Computed values

According to r2SCAN, a neutral Si-site vacancy (V$_{Si}$) in TaSi$_{2}$ (space group P3$_{2}$12) (27-atom cell, Ta-rich) has a formation energy of 1.4 eV.

According to r²SCAN-L, a neutral S-site vacancy (V$_{S}$) (site 1 of 10) in Nb$_{4}$MoS$_{10}$ (space group R3m) (45-atom cell, from the pure elements) (remark: doubtful: it includes the strain energy of another functional's geometry) has a formation energy of 2.3 eV.

According to r2SCAN, a neutral Ge-site vacancy (V$_{Ge}$) in Ba$_{2}$NiGe (space group R3m) (28-atom cell, from the pure elements) has a formation energy of 2.2 eV.

At the PBEsol level, a neutral O interstitial in Ti3PtSe6 (space group R-3) (30-atom cell, from the pure elements) shows a formation energy of -1.1 eV.

At the HSE06 level, a neutral Ge-site vacancy (V$_{Ge}$) (site 2 of 3) in Sn$_{3}$Si$_{4}$Ge$_{7}$ (space group R3) (28-atom cell, from the pure elements) (remark: doubtful: it includes the strain energy of another functional's geometry) shows a formation energy of 3.5 eV.

According to LDA, a neutral Y-site vacancy (V$_{Y}$) (next to 1 Ge, 2 P and 3 Te) in Y$_{8}$GeP$_{3}$Te$_{4}$ (space group R-3m) (32-atom cell, from the pure elements) (remark: doubtful: it includes the strain energy of another functional's geometry) has a formation energy of 3.9 eV.

At the MACE-MPA-0 (machine-learned potential) level, neutral B in an interstitial position (B$_{i}$) in Hf$_{2}$MoRu (space group P4/mmm) (32-atom cell, from the pure elements) shows a formation energy of -0.1 eV.

According to rev-vdW-DF2, a neutral Au vacancy in BaAuIn2Ge (space group I4mm) (25-atom cell, from the pure elements) (remark: doubtful: it includes the strain energy of another functional's geometry) has a formation energy of 1.3 eV.

At the rev-vdW-DF2 level, a neutral Ge-site vacancy (V$_{Ge}$) (site 3 of 4) in Hf$_{5}$Ti$_{5}$Ge$_{6}$ (space group Amm2) (32-atom cell, from the pure elements) (remark: doubtful: it includes the strain energy of another functional's geometry) shows a formation energy of 3.9 eV.

According to r²SCAN+rVV10, a neutral Se-site vacancy (V$_{Se}$) (site 2 of 3) in Cd$_{5}$SSe$_{3}$Te (space group Cm) (30-atom cell, from the pure elements) has a formation energy of 3.0 eV.

At the HSE06 level, neutral antisite Al on the Cu sublattice (Al$_{Cu}$) in Pt$_{3}$AgCu$_{2}$Al$_{2}$ (space group Pmmm) (32-atom cell, from the pure elements) (remark: doubtful: it includes the strain energy of another functional's geometry) shows a formation energy of -1.1 eV.

At the PET-MAD-S 1.6 (machine-learned potential) level, a neutral Os interstitial in PbOsO3 (space group I41/amd) (40-atom cell, from the pure elements) shows a formation energy of 4.7 eV.

At the r²SCAN+SOC level, a neutral Sc-site vacancy (V$_{Sc}$) (next to 8 Au and 6 In) in Sc$_{2}$Au$_{3}$In (space group P-3m1) (36-atom cell, from the pure elements) (remark: doubtful: it includes the strain energy of another functional's geometry) shows a formation energy of 2.6 eV.

At the r²SCAN+rVV10 level, a neutral Se-site vacancy (V$_{Se}$) (site 2 of 9) in Pt$_{5}$Se$_{9}$Te (space group P1) (30-atom cell, from the pure elements) shows a formation energy of 2.1 eV.

According to PBEsol, a neutral Pt-site vacancy (V$_{Pt}$) (8-fold site) in Nb$_{4}$Pt$_{5}$Ge$_{5}$ (space group C2) (28-atom cell, from the pure elements) has a formation energy of 3.1 eV.

According to r2SCAN, a neutral Se vacancy (next to 4 Cd) in Cd4ZnS3Se2 (space group Cm) (30-atom cell, from the pure elements) has a formation energy of 2.8 eV.

At the WC level, a neutral Nb vacancy in Ta2NbO6 (space group P42/mnm) (36-atom cell, from the pure elements) (remark: doubtful: it includes the strain energy of another functional's geometry) shows a formation energy of 1.1 eV.

According to PBEsol, a neutral Cu-site vacancy (V$_{Cu}$) in CaCu$_{4}$Si$_{3}$ (space group P4/mmm) (32-atom cell, from the pure elements) has a formation energy of 1.4 eV.

According to r2SCAN, a neutral O vacancy (next to 1 Mo and 1 Ti) in Ba3Ti2MoO9 (space group P-3m1) (30-atom cell, from the pure elements) has a formation energy of 6.1 eV.

At the MS-PBEl level, a neutral In-site vacancy (V$_{In}$) in RhPdCuIn (space group F-43m) (32-atom cell, from the pure elements) (remark: doubtful: it includes the strain energy of another functional's geometry) shows a formation energy of 3.7 eV.

According to r²SCAN+SOC, a neutral Ge-on-Si antisite (next to 4 Ge) in Ge3Si2 (space group C2/c) (50-atom cell, Ge-rich) (remark: doubtful: it includes the strain energy of another functional's geometry) has a formation energy of 0.0 eV.

According to LAK, a neutral Si vacancy in Ge3Si2C3 (space group Fmm2) (64-atom cell, from the pure elements) (remark: doubtful: it includes the strain energy of another functional's geometry) has a formation energy of 2.4 eV.

At the BEEF-vdW level, a neutral Hf vacancy (next to 8 Cu, 4 Ga and 2 Hf) in Hf2Cu3Ga (space group Fmmm) (36-atom cell, from the pure elements) (remark: doubtful: it includes the strain energy of another functional's geometry) shows a formation energy of 2.1 eV.

At the r²SCAN+rVV10 level, neutral antisite In on the Pd sublattice (In$_{Pd}$) in PtPd$_{4}$InGe (space group P4/mmm) (28-atom cell, from the pure elements) shows a formation energy of 0.2 eV.

According to SevenNet-0+D3(BJ) (machine-learned potential), a neutral O-site vacancy (V$_{O}$) (next to 2 Al, 1 Ga and 1 Mg) in MgZnGa$_{2}$Al$_{2}$O$_{8}$ (space group Imm2) (28-atom cell, from the pure elements) has a formation energy of 7.0 eV.

According to PET-OMAD-S (machine-learned potential), a neutral Nb-on-Al antisite in NbMo11Al4 (space group I-42m) (32-atom cell, from the pure elements) has a formation energy of 1.5 eV.

According to r2SCAN, a neutral N interstitial in Rh2NiAl (space group P4/mmm) (32-atom cell, from the pure elements) has a formation energy of 1.5 eV.

According to HSE06, neutral antisite Ca on the Al sublattice (Ca$_{Al}$) (site 3 of 3) in Ca$_{2}$PtPd$_{3}$Al$_{4}$ (space group P-4m2) (40-atom cell, from the pure elements) (remark: doubtful: it includes the strain energy of another functional's geometry) has a formation energy of 1.5 eV.

At the AM05 level, a neutral Rb-site vacancy (V$_{Rb}$) in CsRbNa$_{2}$Se$_{2}$ (space group P4mm) (24-atom cell, from the pure elements) (remark: doubtful: it includes the strain energy of another functional's geometry) shows a formation energy of 2.5 eV.

At the r2SCAN level, a neutral Sr vacancy (next to 4 Ag and 3 Ga) in Sr2AgGa (space group P21/m) (32-atom cell, from the pure elements) shows a formation energy of 2.0 eV.

At the r2SCAN level, neutral antisite Sb on the Rh sublattice (Sb$_{Rh}$) (11-fold site) in SrRh$_{6}$SbAs$_{3}$ (space group P-6m2) (33-atom cell, from the pure elements) shows a formation energy of 2.9 eV.

According to PBEsol, a neutral Te vacancy (site 2 of 2) in Pb7S2Se2Te3 (space group C2/m) (42-atom cell, from the pure elements) has a formation energy of 2.0 eV.